{"compound": "Sr2SiCO6", "space_group": "R32, no. 155", "method": "PBE", "theoretical lowest direct bandgap [eV]": 3.472}